tetragonal BaBe2N2 [I4/mcm, No. 140] (absolute temperature 600 K) was studied in r²SCAN, where its median mean free path Λ of thermal energy carriers equals 6.1 nm, its median group velocity of heat-carrying phonons equals 5.0 km/s and its median lifetime of heat-carrying phonons equals 1.1 ps.
orthorhombic CsHoSiS4 [P2_12_12_1, No. 19] (absolute temperature 600 K) was studied in r²SCAN+rVV10, where its median mean free path Λ of thermal energy carriers equals 5.8 nm, its median group velocity of heat-carrying phonons equals 1.6 km/s and its median lifetime of heat-carrying phonons equals 3.9 ps.
cubic palladium diphosphide [Pa-3, No. 205] (absolute temperature 600 K) was studied in r²SCAN, where its median mean free path Λ of thermal energy carriers equals 90 nm, its median group velocity of heat-carrying phonons equals 3.6 km/s and its median lifetime of heat-carrying phonons equals 22 ps.
Within r²SCAN, rhombohedral lithium nitrate [R-3c, No. 167] (absolute temperature 300 K) is found to have a median mean free path Λ of thermal energy carriers of 4.7 nm, a median group velocity of heat-carrying phonons of 3.2 km/s and a median lifetime of heat-carrying phonons of 1.5 ps.
orthorhombic KNaReH9 [Pnma, No. 62] (absolute temperature 300 K) was studied in r²SCAN, where its median mean free path Λ of thermal energy carriers equals 22 nm, its median group velocity of heat-carrying phonons equals 1.8 km/s and its median lifetime of heat-carrying phonons equals 13 ps.
Within r²SCAN+rVV10, orthorhombic Cs2MnTe2 [Ibam, No. 72] (absolute temperature 300 K) is found to have a median mean free path Λ of thermal energy carriers of 13 nm, a median group velocity of heat-carrying phonons of 1.3 km/s and a median lifetime of heat-carrying phonons of 7.2 ps.
Within r²SCAN, double perovskite Sr2EuRuO6 (absolute temperature 600 K) is found to have a median mean free path Λ of thermal energy carriers of 11 nm, a median group velocity of heat-carrying phonons of 2.7 km/s and a median lifetime of heat-carrying phonons of 3.6 ps.
NiSiSe3 [C2/m] (at 600 K) was studied in r²SCAN+rVV10, where its median mean free path Λ of thermal energy carriers equals 17 nm, its median group velocity of heat-carrying phonons equals 2.4 km/s and its median lifetime of heat-carrying phonons equals 6.1 ps.
Within r²SCAN+rVV10, monoclinic BaAs2P [C2/m, No. 12] (absolute temperature 600 K) is found to have a median mean free path Λ of thermal energy carriers of 13 nm, a median group velocity of heat-carrying phonons of 2.0 km/s and a median lifetime of heat-carrying phonons of 5.6 ps.
rhombohedral BiNi2InO6 [R3, No. 146] (absolute temperature 300 K) was studied in r²SCAN+U, where its median mean free path Λ of thermal energy carriers equals 120 nm, its median group velocity of heat-carrying phonons equals 2.9 km/s and its median lifetime of heat-carrying phonons equals 32 ps.
Within r²SCAN, CdGeAsP [Cc] (at 600 K) is found to have a median mean free path Λ of thermal energy carriers of 110 nm, a median group velocity of heat-carrying phonons of 2.4 km/s and a median lifetime of heat-carrying phonons of 41 ps.
Within r²SCAN, tetragonal KNaLaNbO5 [P4/nmm, No. 129] (absolute temperature 300 K) is found to have a median mean free path Λ of thermal energy carriers of 30 nm, a median group velocity of heat-carrying phonons of 2.5 km/s and a median lifetime of heat-carrying phonons of 7.5 ps.
Within r²SCAN+rVV10, I-copper(I) tetrathiomolybdate [I-42m, No. 121] (absolute temperature 300 K) is found to have a median mean free path Λ of thermal energy carriers of 39 nm, a median group velocity of heat-carrying phonons of 2.4 km/s and a median lifetime of heat-carrying phonons of 15 ps.
chopinite tribasic magnesium phosphate (absolute temperature 600 K) was studied in r²SCAN, where its median mean free path Λ of thermal energy carriers equals 13 nm, its median group velocity of heat-carrying phonons equals 3.9 km/s and its median lifetime of heat-carrying phonons equals 3.1 ps.
Within r²SCAN, Sc2Se3 [Fddd] (at 300 K) is found to have a median mean free path Λ of thermal energy carriers of 62 nm, a median group velocity of heat-carrying phonons of 2.5 km/s and a median lifetime of heat-carrying phonons of 20 ps.
magnesioferrite (magnesium ferrite) (absolute temperature 300 K) was studied in r²SCAN+U, where its median mean free path Λ of thermal energy carriers equals 150 nm, its median group velocity of heat-carrying phonons equals 4.3 km/s and its median lifetime of heat-carrying phonons equals 35 ps.